DFT results

Sc2InO2 (space group I4/mmm)
functional: r2SCAN
shear modulus of elasticity: 34 GPa
elastic modulus (E): 88 GPa

TiCu3Si3 (space group Amm2, no. 38)
functional: r2SCAN
ΔEf: -0.25 eV/atom

LaTh3Cr8Si8 (103) (space group P4/mmm, no. 123)
functional: r2SCAN
surface energy σ: 1.75 J m-2

ScNi4Al3 (11-20) (space group R-3m, no. 166), no spin
functional: r2SCAN
surface energy σ: 1.63 J m-2

CsAgI2 (space group Cmcm, no. 63)
functional: the RPA on the volume (on r²SCAN's orbitals)
RPA atomic volume: 39.93 Å^3/atom

Sr3WP4 (space group R3m, no. 160)
functional: r2SCAN
ΔEf: -0.93 eV/atom

Ti2CuSn (space group I4/mmm, no. 139), no spin
functional: r2SCAN
ΔEf: -0.26 eV/atom

LaYO3 (space group Cm, no. 8)
functional: HSE06
calculated energy gap: 4.90 eV